crystal; functional; work of separation [J/m²]; shortest distance across [Å]; interface dipole [eV]
film of orthorhombic calcium bromide (010) on cubic barium stannate (100), fit 2; r2SCAN+rVV10; 1.18; 2.46; 3.15